Formula; Case; Theory; Remark; Result
gaseous Ta(NEt)H3; name: (ethylimido)trihydridotantalum; CCSD(T)//ωB97X-D3(BJ); not checked against measurements; "vertical ionization energy 10.02 eV; adiabatic ionisation energy 9.53 eV; vertical electron affinity EA_v 0.40 eV; EA_adiab 0.70 eV; vertical detachment energy (VDE) of the anion 0.97 eV"
gaseous SH(NMe2); name: (dimethylamido)hydridosulfur; B2GP-PLYP-D3(BJ)//ωB97X-D3(BJ); not checked against measurements; "vertical ionization energy 9.10 eV; adiabatic ionisation energy 7.72 eV; EA_ad (anion is a loosely bound fragment complex) 0.10 eV; VDE (fragmented anion, loosely held together) 2.61 eV"
gaseous GeMe2(NH2); name: amidodimethylgermanium; r2SCAN-D4//ωB97X-D3(BJ); not checked against measurements; "vertical ionization energy 7.01 eV; adiabatic ionisation energy 6.04 eV; vertical electron affinity EA_v 0.38 eV; EA_adiab 1.11 eV; vertical detachment energy (VDE) of the anion 1.84 eV"
gaseous GaMe2(SH); name: dimethyl(sulfanyl)gallium; r2SCAN-D4//ωB97X-D3(BJ); not checked against measurements; "vertical ionization energy 9.35 eV; adiabatic ionisation energy 8.84 eV; EA_adiab 0.29 eV; vertical detachment energy (VDE) of the anion 1.19 eV"